Computed values

* trigonal TaSi$_5$C$_6$ (space group P3m1, #156): PET-OMAD-S (machine-learned potential) (remark: doubtful: the cell is unstable against strain in DFT) c$_{44}$ 51.97 GPa, ν$_{VRH}$ 0.289, longitudinal sound velocity v$_l$ (polycrystalline) 8.339 km/s, speed of sound (shear waves, polycrystal) 4.539 km/s, θ$_D$ from elastic constants 678.2 K
* monoclinic Bi$_2$Ge$_2$O$_7$ (space group C2/m, #12): B3PW91 calculated bandgap energy 3.52 eV
* tetragonal Ta$_5$Mo (space group P4/mmm, #123): HSE06 hybrid DFT ΔE$_f$ -0.07 eV per atom
* MgGa2Ge (space group P4/mmm): HSE06 hybrid DFT c$_{44}$ 13.81 GPa, ν$_{VRH}$ 0.407, longitudinal sound velocity v$_l$ (polycrystalline) 3.708 km/s, speed of sound (shear waves, polycrystal) 1.470 km/s, θ$_D$ from elastic constants 187.8 K